Within PBEsol+D3, AlPSSe3 [P1] is found to have a V/N of 23.8 Å³ per atom.
Within CAM-B3LYP, Ag2ScBO4 [I-4] (+2.4% shear strain between [100] and [001]) is found to have a theoretical direct band gap of 6.134 eV.
Within SCAN, Tl₂MgSiSe₄ [I4̄2m] ((001)-plane biaxial strain: +2%, cell clamped out of plane) is found to have a strain energy per atom of 3.851 meV/atom and an average in-plane stress (σ_xx + σ_yy)/2 (tensile > 0) of 1.145 GPa.
Within LDA, Ag2In [Cmcm] is found to have a density of states within about 0.2 eV of the Fermi energy of 0.278 states/eV per atom.
Within PBEsol, LaZnPO [R-3m] is found to have a CBM effective mass of 0.25 m_e.
Within HSE06, Rb2TlGaSe6 [Cm] is found to have a theoretical band-gap energy of 0.00 eV.
W₅Ti₃ [I4̄m2] was studied in rev-vdW-DF2, where its density of states within about 0.2 eV of the Fermi energy equals 1.084 states/eV per atom.
AuSr₂P [Fm3̄m] was studied in BLYP, where its lowest optical-branch frequency at the BZ center (negative for an imaginary mode) equals 75.53 cm^-1.